Calculated properties

compound & case & method & remark & adsorption energy E$_{ads}$ (negative = exothermic) [eV] \\
\hline
H$_2$ + bare siloxane-terminated α-quartz SiO$_2$(0001) system & coverage 0.70 per nm², intact & ωB97M-V//r2SCAN+rVV10 & not checked against measurements & -0.06 \\